tetragonal Co$_{2}$RhSc$_{3}$ (110) surface (space group P4/mmm, No. 123), film thickness 8.8 Å by vdW-DF (remark: doubtful) → work function 3.50 eV